PBEsol on rescaled r2SCAN geometries run on RuSi (Pm-3m), free-standing 0.78 nm diameter [110] nanowire, 16 atoms per repeat, as Ru8Si8, 300 K, current along the wire (remark: not checked against measurements) finished: ballistic conductance (Fermi level shifted by -0.2 eV) = 5.26 G₀, ballistic conductance (Fermi level shifted by -0.1 eV) = 6.02 G₀, ballistic conductance (Fermi level shifted by +0.1 eV) = 5.05 G₀, ballistic conductance (Fermi level shifted by +0.2 eV) = 4.27 G₀
HSE06 on r2SCAN geometries run on amorphous InGaZnO4 of low density (5.24 g/cm³), O atom (bonded to 2 In, 1 Ga and 1 Zn; 2.83 Å from the defect) at an O vacancy (charge 0; the missing O was bonded to 1 In, 2 Ga and 1 Zn; nearest metals Zn at 1.7 Å, Ga at 1.8 Å, Ga at 1.9 Å, In at 2.5 Å and Zn at 3.7 Å) (remark: such values missed their lab check; a learned potential made the glass) finished: quadrupole coupling C_Q of ¹⁷O = 3.92 MHz